Calculations on tetragonal HfTa$_7$ intermetallic (No. 123) with r2SCAN meta-GGA yield a cell volume per atom of 19 A^3/atom.
Calculations on orthorhombic CH$_3$SiNO (No. 62) with r2SCAN+rVV10 yield a cell volume per atom of 12 A^3/atom.
With SevenNet-0 (machine-learned potential), we obtain for monoclinic vanadium silver gold sulfide V$_4$AgAuS$_8$ (No. 8) (P = 1.5 GPa) a cell volume per atom of 19 A^3/atom.
Calculations on Cs4Rb4ZnHgBi4 (C2/m) (at 1.5 GPa) with r2SCAN meta-GGA yield a cell volume per atom of 48 A^3/atom.
With HSE06 hybrid DFT, we obtain for tetragonal HfTiTl$_4$Al$_6$ intermetallic (No. 121) a cell volume per atom of 21 A^3/atom.
With MACE-MPA-0+D3(BJ) (machine-learned potential), we obtain for monoclinic CrO$_2$Cl$_2$ (No. 4) a cell volume per atom of 22 A^3/atom.
Calculations on pyrite-type GeN$_2$ (No. 205) (-3% [111] uniaxial strain) with PET-MAD-S 1.6 (machine-learned potential) yield a cell volume per atom of 8 A^3/atom.
Calculations on trigonal VPt$_3$Se$_4$Te$_4$ (No. 156) ((10$\bar{1}$0)-layered antiferromagnetic order) with r2SCAN+D3(BJ) yield a cell volume per atom of 23 A^3/atom.
With r2SCAN meta-GGA, we obtain for rhombohedral Ge$_3$AsO$_4$F$_3$ (No. 146) (P = 4 GPa) a cell volume per atom of 14 A^3/atom.
With GGA-PBEsol, we obtain for monoclinic Co$_2$Pt$_2$Cu$_3$ intermetallic (No. 12) a cell volume per atom of 12 A^3/atom.
With r2SCAN meta-GGA, we obtain for cubic magnesium beryllium selenide MgBe$_3$Se$_4$ (No. 215) a cell volume per atom of 19 A^3/atom.
With r2SCAN+D3(BJ), we obtain for trigonal NbPt$_3$S$_3$Se$_5$ (No. 156) (+2.25% [0001] uniaxial strain) a cell volume per atom of 21 A^3/atom.
Calculations on rhombohedral scandium copper oxide ScCuO$_3$ (No. 167) with GGA-PBEsol yield a cell volume per atom of 10 A^3/atom.
With r2SCAN meta-GGA, we obtain for monoclinic FePt$_2$Pd$_6$ intermetallic (No. 12) a cell volume per atom of 15 A^3/atom.
Calculations on tetragonal strontium copper oxide SrCu$_2$O$_2$ (No. 141) (-1.5% equibiaxial strain in (100)) with MACE-MPA-0+D3(BJ) (machine-learned potential) yield a cell volume per atom of 14 A^3/atom.
With DFT-LDA, we obtain for monoclinic sodium azide a cell volume per atom of 13 A^3/atom.
Calculations on Li₃AuTe₂ (I4₁32) with SevenNet-0 (machine-learned potential) yield a cell volume per atom of 24 A^3/atom.
With r2SCAN meta-GGA, we obtain for tetragonal Mg$_3$Y$_4$Ga intermetallic (No. 123) a cell volume per atom of 26 A^3/atom.
Calculations on tetragonal Mn$_5$Ir$_4$ intermetallic (No. 139) (P = 6 GPa) with GGA-PBEsol (remark: not the ground state; doubtful: the run may have ended in a false, metastable or unconverged electronic or spin state) yield a cell volume per atom of 12 A^3/atom.
With SevenNet-0 (machine-learned potential), we obtain for Y2OsNiGe4 (Amm2) (remark: doubtful: it relaxed to a cell whose proportions differ from the given one's by over 8%) a cell volume per atom of 19 A^3/atom.
With GGA-PBEsol, we obtain for Pd₂TeSeS₂ (P2₁) a cell volume per atom of 22 A^3/atom.
With DFT-LDA, we obtain for trigonal CdHgSTe (No. 156) a cell volume per atom of 29 A^3/atom.
With BEEF-vdW, we obtain for hexagonal CoGe (cobalt monogermanide) (No. 191) a cell volume per atom of 14 A^3/atom.
With GGA-PBEsol, we obtain for trigonal PtIrCu$_2$Al$_6$ intermetallic (No. 156) a cell volume per atom of 15 A^3/atom.